{"formula": "Co replacing Al at the Σ7 (321) symmetric tilt boundary about [-111] in CsCl-type RuAl", "case": "solute on the Al site 1.5 Å away from the interface plane, boundary area of 1.00 nm² per solute atom", "xc": "r²SCAN", "remark": "not checked against measurements", "segregation energy from a substitutional site in bulk RuAl (negative if bound) [eV]": -0.14}
{"formula": "bare RuO2(110)", "case": "ordered monolayer of the sulfonic acid C4H10O3S (R-SO3H → RSO3* + H*, R = butyl, H* on a surface anion)", "xc": "r²SCAN+rVV10 on rev-vdW-DF2 geometries", "remark": "not checked against measurements; r2SCAN+rVV10's magnetism here may be an artefact; a small difference, which magnifies errors; at one density or more, not every molecule is bonded to the surface; at one density or more, without spin, though the layer may be magnetic", "reaction energy per added molecule (on going from 3.40 to 5.10 per nm², negative if favourable) [eV]": -0.8}
{"formula": "initially bare rutile SnO2(110), after replacing 0.8 O per nm² by S", "case": "reaction O(surface) + H2S(g) → S(surface) + H2O(g), surface unit cell of 1.29 nm²", "xc": "RPBE//r²SCAN+rVV10", "remark": "not checked against measurements; sensitive to the slab's thickness", "mean reaction energy (from zero up to this coverage) [eV]": -0.53}
{"formula": "thermal ALD of Co on Co(0001) from Co(iPr-amd)2, then chd", "case": "doses: 10 Pa for 2 s then 100 Pa for 10 s, with 5 s purges, chd: 1,3-cyclohexadiene, iPr-amd: N,N'-diisopropylacetamidinate", "xc": "a mean-field microkinetic model on RPBE//rev-vdW-DF2 (worse than guessing on published processes)", "remark": "this model missed its lab check; the precursor already loosens a ligand as it lands; the model has no sink for the precursor's carbon, so any that stays limits growth; the precursor may be bound too weakly, as this method favours another spin; saturation is unsure, as dense layers rebuild the surface; no growth of Co, with solid C favoured; that may be false, as this functional puts deposition too far uphill", "net Co growth per cycle (300 °C) [atoms/nm²]": 0.00, "net Co growth per cycle (400 °C) [atoms/nm²]": 0.00}
{"formula": "amorphous Ga-Zn-O with Ga:Zn = 5:1", "case": "Ga atom (neighbours O at 1.78, 1.83, 1.87 and 1.91 Å; nearest metal Ga at 3.12 Å; 2.39 Å from the defect) at interstitial H (charge +1; as a hydroxyl; nearest metals Ga at 2.4 Å, Ga at 2.5 Å, Ga at 2.5 Å, Zn at 3.0 Å and Ga at 3.1 Å)", "xc": "HSE06 ΔSCF on r²SCAN geometries", "remark": "not checked against measurements; a learned potential made the glass; without the cell's charged background, about 0.2 eV higher per unit of positive charge", "core-level Ga 2p binding-energy shift (relative to its element's mean in the defect-free film) [eV]": 0.36}
{"formula": "adsorbed NH3 on Rh(111) with preadsorbed CO at 9.9 per nm²", "case": "1.01 nm² surface supercell", "xc": "r²SCAN+rVV10//rev-vdW-DF2", "remark": "the same calculation in rev-vdW-DF2 missed its lab check on clean surfaces; the slab's lower magnetic state isn't used", "adsorption energy (negative if bound) [eV]": -1.77, "change in adsorption energy from the clean surface (positive if weaker) [eV]": -0.51}
{"formula": "bond cleavage in HCOOH* to yield HCOO* and H* on Mo(321) with an acetylacetonate adlayer of 1.8 ligands nm⁻²", "case": "1.67 nm² cell, acac: acetylacetonate", "xc": "harmonic transition-state theory on r²SCAN+rVV10//rev-vdW-DF2", "remark": "the same calculation in rev-vdW-DF2 missed its lab check on clean surfaces' barriers; the layer has a lower arrangement that the search missed", "log10 of the forward rate constant in s⁻¹ (200 °C)": 9.3, "log10 of the forward rate constant in s⁻¹ (300 °C)": 9.9, "log10 of the forward rate constant in s⁻¹ (400 °C)": 10.4, "log10 of the backward rate constant in s⁻¹ (300 °C, per site at unit coverages)": -6.2}
{"formula": "interstitial C near the interface of nitrided SiO2 on the polar faces of 4H-SiC", "case": "0.6 Å into the amorphous SiO2 from interface 2, the C face, (000-1), of 4H-SiC against nitrided SiO2, bonded to 1 C + 3 Si at charge +2, bonded to 1 C + 2 Si at charge -4, Fermi level at the VBM of 4H-SiC, against graphite", "xc": "r²SCAN", "remark": "one site in one model; includes a wider rearrangement of the stack; not checked against measurements", "formation energy (charge 0) [eV]": 2.17}
{"formula": "gas-phase abstraction Ir(acac)(cod) + CH3 → Ir(cyclo[CH2CH2CHCHCH2CHCHCH])(acac) + CH4", "case": "acac: acetylacetonate, cod: 1,5-cyclooctadiene", "xc": "transition-state theory with Eckart tunneling on ωB97M-V//ωB97X-D3(BJ)", "remark": "not checked against measurements", "log10 of the reaction probability per collision (100 °C, high-pressure limit)": -8.3, "log10 of the reaction probability per collision (200 °C, high-pressure limit)": -7.6, "log10 of the reaction probability per collision (300 °C, high-pressure limit)": -7.0, "log10 of the reaction probability per collision (400 °C, high-pressure limit)": -6.5}
{"formula": "defect complex of N_O and H near the interface of amorphous HfO2 on amorphous In3GaZn2O8", "case": "at a depth of 6.4 Å in amorphous In3GaZn2O8 from interface 1", "xc": "HSE", "remark": "one site in one model; includes a wider rearrangement of the stack; its depth differs with its charge; the passivant doesn't stay bonded at the defect; not checked against measurements", "binding energy (positive if bound) relative to a free H atom (charge +5 before and after) [eV]": 3.32, "binding energy (positive if bound) relative to a free H atom (charge +4 before and after) [eV]": 3.90, "binding energy (positive if bound) relative to a free H atom (Fermi level at the VBM of amorphous In3GaZn2O8) [eV]": 4.41, "binding energy (positive if bound) relative to a free H atom (Fermi level at mid-gap of amorphous In3GaZn2O8) [eV]": 3.90}
{"formula": "hafnium silicate (HfSiO4)", "sg": "#141", "case": "complex of a substitutional phosphorus impurity at the silicon site and a substitutional titanium impurity at the hafnium site, net charge +1 e", "xc": "r²SCAN", "remark": "such values missed their lab check", "initial-state O 1s binding-energy shift from the perfect crystal (mean over 2 atoms 1.3 Å from the defect's centre) [eV]": 1.06, "initial-state O 1s binding-energy shift from the perfect crystal (mean over 2 atoms 2.2 Å from the defect's centre) [eV]": 0.49, "initial-state O 1s binding-energy shift from the perfect crystal (mean over 2 atoms 2.7 Å from the defect's centre) [eV]": 0.57, "initial-state O 1s binding-energy shift from the perfect crystal (mean over 2 atoms 2.8 Å from the defect's centre) [eV]": 1.17, "initial-state O 1s binding-energy shift from the perfect crystal (mean over 2 atoms 3.5 Å from the defect's centre) [eV]": 0.52, "initial-state Si 2p binding-energy shift from the perfect crystal (one atom 4.4 Å from the defect's centre) [eV]": 0.29}
{"formula": "interface-adjacent H interstitial in the HfO2/GaN(0001) heterostructure", "case": "a-HfO2 on Ga-face GaN(0001), interface 1, 1.0 Å into the a-HfO2, 1 O neighbours for q = +1, 2 Hf for q = -1", "xc": "HSE", "remark": "one site in one model; one charge is only metastable; the H stays a proton, with its electrons on the stack's own atoms; this method missed its lab check", "transition level above valence band of GaN (+1/0) [eV]": 3.83, "transition level below conduction band of GaN (+1/0) [eV]": -0.62, "transition level above valence band of amorphous HfO2 (+1/0) [eV]": 4.83, "transition level below conduction band of amorphous HfO2 (+1/0) [eV]": 0.73}
{"formula": "F on O's site in amorphous Ga-Zn oxide (Ga:Zn = 2:1)", "case": "at an O site originally bonded to Ga at 1.84 Å, Ga at 1.86 Å, Ga at 1.87 Å", "xc": "DD-PBE0", "remark": "a learned potential made the glass; not checked against measurements; one site in one model", "Fermi level, counted upwards from the conduction band minimum, at which the ion takes two electrons and parts into a neutral O vacancy and a distant ion (charge +1) [eV]": -0.55}
{"formula": "diamond cubic silicon", "sg": "#227", "case": "complex of substitutional sulfur and substitutional sulfur, M_tot = 1 μ_B at q = +1, M_tot = 0 μ_B at q = 0", "xc": "HISS", "remark": "depends on the cell's size; from an extrapolated curve; such barriers missed their lab check, and real ones can be far lower", "classical capture barrier from the configuration-coordinate curves (electron capture at charge +1) [eV]": 0.24}
{"formula": "cubic indium phosphide", "sg": "#216", "case": "complex of a phosphorus-on-indium antisite and hydrogen in an interstitial position, charge +1, C3v symmetry, local vibrational mode: the 3rd highest of 9 found about its light atoms, 2-fold degenerate", "xc": "HSE06 at r²SCAN's lattice", "remark": "further local modes may be missing", "harmonic wavenumber (64-site cell, one k-point) [cm-1]": 399}
{"formula": "gas-phase formation of Ta(CH3O)3Cl2 and HCl from Ta(CH3O)2Cl3 and CH3OH by protonolysis", "xc": "transition-state theory with Eckart tunneling on PBE0-D3(BJ)//ωB97X-D3(BJ)", "remark": "the same calculation in ωB97M-V missed its lab check on rates; overstated, as the saddle lies below the reactants", "log10 of the rate constant in cm³ molecule⁻¹ s⁻¹ (100 °C, high-pressure limit)": -14.0, "log10 of the rate constant in cm³ molecule⁻¹ s⁻¹ (200 °C, high-pressure limit)": -14.0, "log10 of the rate constant in cm³ molecule⁻¹ s⁻¹ (300 °C, high-pressure limit)": -14.0, "log10 of the rate constant in cm³ molecule⁻¹ s⁻¹ (400 °C, high-pressure limit)": -14.0}
{"formula": "MgZnO2", "sg": "#26", "case": "substitutional tungsten impurity at the magnesium site, ordered phase of the alloy", "xc": "r²SCAN with HSE06 band edges", "remark": "spin-orbit coupling matters here, and is left out; less sure for a partly filled d or f shell; an unsure finite-size correction; the host's gap may be too narrow", "transition level above valence band (+4/+3) [eV]": 1.28, "transition level below conduction band (+4/+3) [eV]": 2.59, "transition level above valence band (+3/+2) [eV]": 1.89, "transition level below conduction band (+3/+2) [eV]": 1.98}
{"formula": "hexagonal gallium nitride", "case": "complex of a substitutional boron impurity at the gallium site and lithium in an interstitial position, charge +1, Cs symmetry, atom: the defect's Li, with 5 N, 1 B and 5 Ga as neighbours", "xc": "r²SCAN", "on-site force constant (stiffest axis, with all other atoms held) [eV/Å²]": 10.5, "on-site force constant (middle axis, with all other atoms held) [eV/Å²]": 7.90, "on-site force constant (softest axis, with all other atoms held) [eV/Å²]": 4.85}
{"formula": "the reaction Co(EtCp)2(g) + AlCl3(g) + 13/2 H2(g) → CoAl(s) + 7 C2H4(g) + 3 HCl(g)", "xc": "r²SCAN+rVV10//rev-vdW-DF2", "remark": "this method missed its lab check, putting depositions too far uphill", "electronic reaction energy [eV]": 4.06, "reaction free energy with each gas at 1 bar (200 °C) [eV]": 2.64, "reaction free energy with each gas at 1 bar (300 °C) [eV]": 2.24, "reaction free energy with each gas at 1 bar (400 °C) [eV]": 1.86}
{"formula": "amorphous phase of In-Ga-Zn-O with 3:2:1 cation stoichiometry", "case": "O atom (bonded to 3 In and 1 Zn; 2.79 Å from the defect) at an O vacancy with one H 2.4 Å away (charge -1; as H on metal; the missing O was bonded to 1 In, 1 Ga and 2 Zn; the metals nearest to the vacant site are In at 1.7 Å, In at 1.9 Å, Ga at 2.5 Å, In at 2.5 Å and In at 3.4 Å)", "xc": "r²SCAN", "remark": "such values missed their lab check; a learned potential made the glass; it may ionize in a larger cell; metals trap two of the electrons, and in HSE06 such forms are almost never as stable as charge +1", "quadrupole coupling C_Q of ¹⁷O [MHz]": -2.08, "field-gradient asymmetry η": 0.78}
{"formula": "[Ce(H3SiO4)(H2O)7]^3+ + H3SiO4^- <=> [Ce(H3SiO4)2(H2O)6]^2+ + H2O (aqueous)", "case": "ligand, in any protonation state: silicate", "xc": "ωB97M-V/SMD//B3LYP-D4 with no outer waters", "remark": "this method missed its lab check; the method's mean absolute error on like measurements is 9.3 log units", "log10 of the binding constant at 25 °C": 20.0, "standard Gibbs energy of reaction at 25 °C [kJ/mol]": -114.1}
{"formula": "titanium monosilicide (TiSi)", "sg": "#62", "case": "phosphorus in an interstitial position, minimum-energy position, for PH3 decomposing to dissolved P and free H2", "xc": "r²SCAN+rVV10 on rescaled r²SCAN geometries", "remark": "not checked against measurements", "solution energy (without zero-point energy) [eV]": 2.89, "solution energy (with zero-point energy from r2SCAN) [eV]": 2.72}
{"formula": "V_O with H and F added, near the amorphous SiO2/amorphous InGaZnO4 interface", "case": "at a depth of 6.4 Å in amorphous InGaZnO4 from interface 1", "xc": "HISS", "remark": "one site in one model; a nearby site is lower; a lower state of another sort isn't counted; a lower structure may be missing; not checked against measurements", "passivation reaction energy (negative if exothermic) exchanging atoms with H2 molecules and F2 molecules (Fermi level at mid-gap of amorphous InGaZnO4) [eV]": -5.49, "passivation reaction energy (negative if exothermic) from HF (Fermi level at mid-gap of amorphous InGaZnO4) [eV]": -2.45}
{"formula": "polar orthorhombic (Pca21) Hf0.5Zr0.5O2 with Ba on 3.12% of the cation sites and compensating vacancies on 1.56% of the O sites", "case": "(001)-oriented film at +3% biaxial strain, single Zr16Hf15BaO63 special quasirandom structure", "xc": "r²SCAN+rVV10", "effective coordination number of Ba": 7.0, "mean bond length of Hf [Å]": 2.133}